With rev-vdW-DF2 with spin-orbit coupling, we obtain for a 6-layer stack of BN in Ab Ca Ab Ca Ab Bc stacking (sites lettered from the bottom, anions in capitals) (remark: not checked against measurements) a layer-projected weight of the conduction band minimum (CBM) on layer 5 from the bottom of 37 % and a layer-projected weight of the conduction band minimum (CBM) on layer 6 from the bottom of 36 %.